DFT results

At the r2SCAN+rVV10 level, rhombohedral GdSiTe₃ (R3̄) shows an EFG tensor eigenvalue Vzz for Te of 41.6 ×10²¹ V/m² and an asymmetry parameter of the electric field gradient at Te of 0.08.
At the r2SCAN+U level, CsVHP3O10 (C2/c) shows an EFG tensor eigenvalue Vzz for Cs of 9.84 ×10²¹ V/m², an asymmetry parameter of the electric field gradient at Cs of 0.18, an absolute value of eQV_zz/h at the cesium nucleus of 0.816 MHz, a highest NQR transition frequency for Cs of 0.174 MHz, an EFG tensor eigenvalue Vzz for V of -8.60 ×10²¹ V/m² and an asymmetry parameter of the electric field gradient at V of 0.05.
According to r2SCAN+rVV10, monoclinic AuNaTe₂ (P2₁/c) has an EFG tensor eigenvalue Vzz for Na of 0.93 ×10²¹ V/m², an asymmetry parameter of the electric field gradient at Na of 0.55, an absolute value of eQV_zz/h at the sodium nucleus of 2.34 MHz and a highest NQR transition frequency for Na of 1.23 MHz.
At the DFT (r2SCAN) level, tetragonal AlInCu₂S₄ (I4̄2m) shows an EFG tensor eigenvalue Vzz for S of 5.57 ×10²¹ V/m², an asymmetry parameter of the electric field gradient at S of 0.92, an absolute value of eQV_zz/h at the sulfur nucleus of 9.35 MHz and a highest NQR transition frequency for S of 5.30 MHz.
At the DFT (r2SCAN) level, Mg5RhAu4 (P4/mmm) shows an EFG tensor eigenvalue Vzz for Rh of 2.29 ×10²¹ V/m² and an asymmetry parameter of the electric field gradient at Rh of 0.00.
According to DFT (r2SCAN), Na2RhH2F8 (C2/m) has an EFG tensor eigenvalue Vzz for Na of 0.37 ×10²¹ V/m², an asymmetry parameter of the electric field gradient at Na of 0.43, an absolute value of eQV_zz/h at the sodium nucleus of 0.941 MHz, a highest NQR transition frequency for Na of 0.485 MHz, an EFG tensor eigenvalue Vzz for Rh of -21.4 ×10²¹ V/m² and an asymmetry parameter of the electric field gradient at Rh of 0.00.
According to DFT (r2SCAN), trigonal Zn₂Cu₂CaSr (P3̄m1) has an EFG tensor eigenvalue Vzz for Zn of 6.28 ×10²¹ V/m², an asymmetry parameter of the electric field gradient at Zn of 0.00, an absolute value of eQV_zz/h at the zinc nucleus of 18.5 MHz and a highest NQR transition frequency for Zn of 5.56 MHz.
According to DFT (r2SCAN), trigonal Mo₂ScTlO₈ (P3̄m1) has an EFG tensor eigenvalue Vzz for Mo of 1.65 ×10²¹ V/m², an asymmetry parameter of the electric field gradient at Mo of 0.00, an absolute value of eQV_zz/h at the molybdenum nucleus of 0.876 MHz and a highest NQR transition frequency for Mo of 0.263 MHz.
At the DFT (r2SCAN) level, Y2FeCo2 (Immm) shows an EFG tensor eigenvalue Vzz for Y of -5.84 ×10²¹ V/m², an asymmetry parameter of the electric field gradient at Y of 0.97, an EFG tensor eigenvalue Vzz for Fe of 6.00 ×10²¹ V/m², an asymmetry parameter of the electric field gradient at Fe of 0.57, an EFG tensor eigenvalue Vzz for Co of 4.66 ×10²¹ V/m² and an asymmetry parameter of the electric field gradient at Co of 0.05.
According to r2SCAN+rVV10, monoclinic C₆H₆CdN₈O₄ (C2/c) has an EFG tensor eigenvalue Vzz for Cd of 2.00 ×10²¹ V/m² and an asymmetry parameter of the electric field gradient at Cd of 0.11.
According to DFT (r2SCAN), rhombohedral Y₂NS (R3̄m) has an EFG tensor eigenvalue Vzz for Y of 0.65 ×10²¹ V/m², an asymmetry parameter of the electric field gradient at Y of 0.00, an EFG tensor eigenvalue Vzz for N of 0.05 ×10²¹ V/m², an asymmetry parameter of the electric field gradient at N of 0.00, an absolute value of eQV_zz/h at the nitrogen nucleus of 0.023 MHz and a highest NQR transition frequency for N of 0.017 MHz.
According to r2SCAN+rVV10, orthorhombic C₈H₁₃NO₅S (Cmc2₁) has an EFG tensor eigenvalue Vzz for N of -10.6 ×10²¹ V/m², an asymmetry parameter of the electric field gradient at N of 0.29, an absolute value of eQV_zz/h at the nitrogen nucleus of 5.23 MHz, a highest NQR transition frequency for N of 4.30 MHz, an EFG tensor eigenvalue Vzz for S of -18.9 ×10²¹ V/m² and an asymmetry parameter of the electric field gradient at S of 0.29.
At the DFT (r2SCAN) level, cubic Rh₇Ca₄P₆ (Im3̄m) shows an EFG tensor eigenvalue Vzz for Ca of 4.64 ×10²¹ V/m², an asymmetry parameter of the electric field gradient at Ca of 0.00, an absolute value of eQV_zz/h at the calcium nucleus of 4.57 MHz, a highest NQR transition frequency for Ca of 0.980 MHz, an EFG tensor eigenvalue Vzz for P of 1.90 ×10²¹ V/m² and an asymmetry parameter of the electric field gradient at P of 0.00.
At the DFT (r2SCAN) level, orthorhombic MgY₃C₄ (Immm) shows an EFG tensor eigenvalue Vzz for Mg of -1.23 ×10²¹ V/m², an asymmetry parameter of the electric field gradient at Mg of 0.47, an absolute value of eQV_zz/h at the magnesium nucleus of 5.90 MHz, a highest NQR transition frequency for Mg of 1.70 MHz, an EFG tensor eigenvalue Vzz for C of -2.02 ×10²¹ V/m² and an asymmetry parameter of the electric field gradient at C of 0.38.
At the DFT (r2SCAN) level, Ruddlesden–Popper Ti₂Gd₂O₅S₂ shows an EFG tensor eigenvalue Vzz for Gd of 5.57 ×10²¹ V/m², an asymmetry parameter of the electric field gradient at Gd of 0.00, an absolute value of eQV_zz/h at the gadolinium nucleus of 171 MHz, a highest NQR transition frequency for Gd of 85.6 MHz, an EFG tensor eigenvalue Vzz for Ti of 2.76 ×10²¹ V/m² and an asymmetry parameter of the electric field gradient at Ti of 0.00.
According to r2SCAN+U, CuSeO3·2H2O (P212121) has an EFG tensor eigenvalue Vzz for Cu of -17.5 ×10²¹ V/m², an asymmetry parameter of the electric field gradient at Cu of 0.04, an absolute value of eQV_zz/h at the copper nucleus of 92.9 MHz, a highest NQR transition frequency for Cu of 46.5 MHz, an EFG tensor eigenvalue Vzz for Se of -35.2 ×10²¹ V/m² and an asymmetry parameter of the electric field gradient at Se of 0.01.
At the r2SCAN+rVV10 level, monoclinic NiN₂Se₂ (C2/m) shows an EFG tensor eigenvalue Vzz for Ni of 1.32 ×10²¹ V/m², an asymmetry parameter of the electric field gradient at Ni of 0.08, an absolute value of eQV_zz/h at the nickel nucleus of 5.15 MHz, a highest NQR transition frequency for Ni of 2.58 MHz, an EFG tensor eigenvalue Vzz for N of -11.4 ×10²¹ V/m² and an asymmetry parameter of the electric field gradient at N of 0.01.
According to r2SCAN+rVV10, orthorhombic SnHfNiS₃ (Cmcm) has an EFG tensor eigenvalue Vzz for Ni of 0.76 ×10²¹ V/m², an asymmetry parameter of the electric field gradient at Ni of 0.77, an absolute value of eQV_zz/h at the nickel nucleus of 2.98 MHz, a highest NQR transition frequency for Ni of 1.63 MHz, an EFG tensor eigenvalue Vzz for Hf of -10.5 ×10²¹ V/m² and an asymmetry parameter of the electric field gradient at Hf of 0.38.
At the DFT (r2SCAN) level, Ni8Pt3Ga (Cm) shows an EFG tensor eigenvalue Vzz for Ga of 4.32 ×10²¹ V/m², an asymmetry parameter of the electric field gradient at Ga of 0.53, an absolute value of eQV_zz/h at the gallium nucleus of 17.9 MHz and a highest NQR transition frequency for Ga of 9.35 MHz.
According to DFT (r2SCAN), TlS2IO8 (C2/m) has an EFG tensor eigenvalue Vzz for Tl of -6.29 ×10²¹ V/m², an asymmetry parameter of the electric field gradient at Tl of 0.28, an EFG tensor eigenvalue Vzz for S of -5.65 ×10²¹ V/m², an asymmetry parameter of the electric field gradient at S of 0.43, an absolute value of eQV_zz/h at the sulfur nucleus of 9.47 MHz and a highest NQR transition frequency for S of 4.88 MHz.
At the DFT (r2SCAN) level, tetragonal IrNi₂MgC (P4/mmm) shows an EFG tensor eigenvalue Vzz for Mg of 1.27 ×10²¹ V/m², an asymmetry parameter of the electric field gradient at Mg of 0.00, an absolute value of eQV_zz/h at the magnesium nucleus of 6.11 MHz, a highest NQR transition frequency for Mg of 1.83 MHz, an EFG tensor eigenvalue Vzz for Ni of -5.97 ×10²¹ V/m² and an asymmetry parameter of the electric field gradient at Ni of 0.47.
At the DFT (r2SCAN) level, CaCu2Au4 (I4/mmm) shows an EFG tensor eigenvalue Vzz for Ca of 1.01 ×10²¹ V/m², an asymmetry parameter of the electric field gradient at Ca of 0.00, an absolute value of eQV_zz/h at the calcium nucleus of 1.00 MHz, a highest NQR transition frequency for Ca of 0.214 MHz, an EFG tensor eigenvalue Vzz for Cu of -0.43 ×10²¹ V/m² and an asymmetry parameter of the electric field gradient at Cu of 0.00.
According to r2SCAN+rVV10, monoclinic Ag₃BrCl₃ (P2₁/m) has an EFG tensor eigenvalue Vzz for Br of 38.4 ×10²¹ V/m², an asymmetry parameter of the electric field gradient at Br of 0.81, an absolute value of eQV_zz/h at the bromine nucleus of 286 MHz and a highest NQR transition frequency for Br of 158 MHz.
According to r2SCAN+rVV10, orthorhombic InMgYTe₃ (Cmcm) has an EFG tensor eigenvalue Vzz for Y of 3.46 ×10²¹ V/m², an asymmetry parameter of the electric field gradient at Y of 0.03, an EFG tensor eigenvalue Vzz for Mg of -0.85 ×10²¹ V/m², an asymmetry parameter of the electric field gradient at Mg of 0.30, an absolute value of eQV_zz/h at the magnesium nucleus of 4.07 MHz and a highest NQR transition frequency for Mg of 1.20 MHz.